r2SCAN+rVV10 run on substrate-free TiO₂ film (tetragonal rutile, P42/mnm) with (110) orientation and 6 layers of cations, adsorbate-free (2 × 1) surface unit cell (remark: not checked against measurements; the k-mesh can miss a band edge) finished: χ (bulk CBM, two-surface average) = 5.26 eV
r2SCAN+rVV10 run on a free-standing (101) film of 4 cation layers cut from polar orthorhombic (Pca21) HfO2, polar axis c, bare (remark: not checked against measurements; the k-mesh can miss a band edge) finished: EA (bulk band edge, positive polar face) = 1.02 eV, bulk-based EA of the negatively polarized surface = 2.15 eV
one-shot HSE06 on r2SCAN+rVV10 orbitals and geometries run on freestanding ZrO₂ membrane with (111) faces and 5 cation layers, derived from the monoclinic P21/c polymorph, adsorbate-free (2 × 1) surface unit cell (remark: not checked against measurements; the k-mesh can miss a band edge) finished: χ (bulk CBM, two-surface average) = 2.62 eV
HSE06 on r2SCAN+rVV10 geometries run on freestanding (001)-oriented Hf₀.₅Zr₀.₅O₂ thin film 2 cation layers thick, cut from the ferroelectric orthorhombic Pca2_1 phase, Ps along c, interleaved Hf and Zr atomic layers, each surface carrying 2 H₂O and the positive one donating 1 H⁺ to the negative one, counts per 26 Å² cell (remark: not checked against measurements; sensitive to the arrangement of H; the k-mesh can miss a band edge) finished: EA (bulk band edge, positive polar face) = 1.08 eV, bulk-based EA of the negatively polarized surface = 1.22 eV
one-shot HSE06 on r2SCAN+rVV10 orbitals and geometries run on a free-standing (110) film of 5 cation layers cut from zinc blende (F-43m) GaN, indexed on a 4.5 × 4.5 × 4.5 Å cell, bare (remark: not checked against measurements; the k-mesh can miss a band edge) finished: χ (bulk CBM, two-surface average) = 3.83 eV